First-principles data

At the RPBE//rev-vdW-DF2 level, SiBr4 on Si-terminated Mo3Si(110) with 11.8 preadsorbed Si atoms per nm² (1.35 nm² of surface per periodic cell) (remark: the same calculation in rev-vdW-DF2 missed its lab check on clean surfaces) shows an Ead (negative = bound) of 0.30 eV. According to r2SCAN on HSE06 geometries, an Ag_Hf center in monoclinic HfO2 (charge +2, spin 1/2, about C1 symmetry, nucleus: Hf with 7 O at 2.01 to 2.28 Å, 2.2 Å from the atom with the most spin, mean of 2 alike) (remark: the isotropic part lacks core polarization) has an A_iso(¹⁷⁷Hf) of -14.5 MHz and a ¹⁷⁷Hf dipolar HFC A_dip (A∥ = A_iso + 2A_dip) of 0.74 MHz. According to RPBE//rev-vdW-DF2, MoO2F2 adsorbed on Mo(110) precovered with 10.7 O per nm² (1.12 nm² cell) (remark: the same calculation in rev-vdW-DF2 missed its lab check on clean surfaces; the layer rearranges into a higher form than its reference, and a lower one may exist; it may split as it lands; the layer has a lower arrangement that the search missed) has a change in adsorption energy relative to the clean surface (positive = weaker binding) of 1.73 eV. At the DFT-r2SCAN level, an O atom (bonded to 3 Ga; 2.52 Å from the defect) at an O vacancy with one H 3.0 Å away (charge -1; as H on metal; the missing O was bonded to 3 Ga; the metals nearest to the vacant site are Ga at 1.0 Å, Ga at 1.8 Å, Ga at 2.5 Å, Ga at 3.0 Å and Ga at 3.2 Å) in Ga2O3 with an amorphous structure (remark: such values missed their lab check; a learned potential made the glass; metals trap two of the electrons; includes a lasting rearrangement of the glass) shows a ¹⁷O QCC (C_Q) of 3.21 MHz and a quadrupole asymmetry parameter η of 0.85. According to optB88-vdW//rev-vdW-DF2, the reaction HCOOH* → CHOH* + O* on Ir(111) precovered with 7.8 CO per nm² (1.03 nm² cell) (remark: the same calculation in rev-vdW-DF2 missed its lab check on clean surfaces' barriers; the layer rearranges into a higher form than its reference, and a lower one may exist; the barrier may be too high, as the path starts above the reactants' lowest state) has a reverse activation barrier from the separately adsorbed products of 0.78 eV. At the PBE0-D3(BJ)//ωB97X-D3(BJ) level, the oxidative addition RhH(PF3)3(g) + N2H4(g) → RhH(NH2)2(PF3)3(g) (remark: the same calculation in ωB97M-V missed its lab check on transition metals' reaction enthalpies; a species has a lower, rearranged form; a species is a high-lying quintet, not what would really form) shows an enthalpy of reaction at 298 K of 369.0 kJ mol⁻¹. According to PBEsol ΔSCF on r2SCAN+rVV10 geometries, a surface Si atom (bonded to 3 Si, and to O of the adsorbate; 1.6 Å below the adsorbate-free surface's top heavy atom) beside reacted Ti(OMe)4 (turned into C4H13O5Ti (with OH from the slab, on Si)) on Si(100)-(2×1), with one OH and one H on each dimer, and every OH on the same side of the row (coverage 0.85 per nm²) (remark: its lab check passed, but had no case like this; the surface is metastable, as it has a lower form; other products may be lower) has a Si 2p3/2 binding energy (referenced to the vacuum level of the adsorbate-free surface, calibrated to one measured line) of 104.69 eV and a ΔBE(Si 2p3/2) vs. the substrate peak of 0.98 eV. According to RPBE, OH adsorbed on bare Ni(100) (coverage 1.04 per nm², intact) (remark: the same calculation in r2SCAN+rVV10 missed its lab check) has an energy of adsorption, negative when adsorption is favorable of -3.02 eV. At the PBE0-D3(BJ)/SMD//B3LYP-D4 level, the aqueous reaction HF + Zn(OH)(TeH)(H2O)2 → ZnF(OH)(H2O)2 + TeH2 (undissociated molecules at 1 mol/L in pure water, no explicit solvent) (remark: checked against only a few measurements; the continuum hydrates HF too weakly) shows a Gibbs free energy of reaction at 25 °C of 26.5 kJ mol⁻¹. According to HSE06 on r2SCAN geometries, interstitially incorporated Ga in amorphous HfO2 (total charge +1, EF halfway between the band edges, sample mean over cells with the metal at each cell's lowest-energy site) (remark: not checked against measurements; a learned potential made the glass; the glass settled further in some cells) has an E_sol (ref. free Ga atom) of -1.82 eV. According to LAK on r2SCAN geometries, a Ga atom (bonded to 5 O; 3.34 Å from the defect) at interstitial H (charge -1; as H on metal; nearest metals Ga at 1.7 Å, Zn at 1.8 Å, Ga at 2.8 Å, Ga at 3.0 Å and Ga at 3.1 Å) in In-Ga-Zn oxide (amorphous, 1:4:1 metal atomic ratio) (remark: such values missed their lab check; a learned potential made the glass; usually not the lowest form at this charge) has a nuclear quadrupole coupling constant C_Q of ⁷¹Ga of -21.7 MHz. At the r2SCAN molecular dynamics level, one impact of a neutral 35 eV Ar atom on amorphous Al2O3 with fluorine, reconstructed (0° incidence, aimed 0.1 Å from the midpoint of the widest opening between the uppermost atoms, line of flight 0.39 Å from an Al atom lying 1.4 Å beneath the top and 1.55 Å from an O atom lying 0.9 Å beneath the top, T_slab = 0 K, depths below the topmost host atom (negative above)) (remark: one trajectory, not a mean; a learned potential made the glass) shows a slab kinetic energy at 1 fs of 0.00 eV, a slab kinetic energy at 6 fs of 0.00 eV, a slab kinetic energy at 11 fs of 0.01 eV, a slab kinetic energy at 16 fs of 0.12 eV, a slab kinetic energy at 22.4 fs of 6.29 eV and a slab kinetic energy at 43.4 fs of 15.70 eV. According to DD-RSH-CAM, a Sn_Te center in monoclinic BiSbTe3 in P2/m (ordered alloy, 2n site, 1 Sb + 2 Bi nearest neighbours at a mean 3.04 Å) has a nearest-neighbour Sn–Te distance, charge state +2 of 2.94 angstrom, a distance of the Sn atom from the lattice site, charge +2 of 0.93 angstrom, a nearest-neighbour Sn–Sb distance, charge state 0 of 3.00 angstrom, a distance of the Sn atom from the lattice site, charge 0 of 0.42 angstrom, a nearest-neighbour Sn–Sb distance, charge state -2 of 3.02 angstrom and a distance of the Sn atom from the lattice site, charge -2 of 0.46 angstrom. At the DFT-HSE06 level, a single Si vacancy in the near-interface region of HfSiO4 on (001)-oriented Si (in Si, 8.6 Å from interface 1 (upper Si(001) face in contact with HfSiO4), site coordinated by 4 Si) (remark: one site in one model; this method missed its lab check) shows an a_iso (29Si, atom with the most spin, q = +1) of -265.7 MHz. According to binary-encounter-Bethe (BEB) theory on Hartree-Fock orbitals with an ωB97M-V threshold, gaseous Cu(NH2)(acac) (name: (acetylacetonato)(amido)copper) (remark: not checked against measurements; its ionization threshold is unsure) has a Maxwellian electron-impact ionization rate coefficient at Te = 2 eV of 4.7e-16 m³/s and a Maxwellian electron-impact ionization rate coefficient at Te = 3 eV of 3.4e-15 m³/s. At the DFT-r2SCAN level, a Zn atom (bonded to 4 O; 3.61 Å from the defect) at interstitial H (charge +1; as a hydroxyl; nearest metals Ga at 2.4 Å, Zn at 2.5 Å, Ga at 2.5 Å, Ga at 2.6 Å and Zn at 3.3 Å) in amorphous Ga-Zn oxide (Ga:Zn = 2:1) (remark: not checked against measurements; a learned potential made the glass; without the cell's charged background, about 0.2 eV higher per unit of positive charge; with the core hole its sign may differ) shows an initial-state chemical shift of the Zn 1s binding energy from its mean in the defect-free film of 0.60 eV and a change in the atom's initial-state Zn 1s binding energy on introducing the defect of 0.14 eV.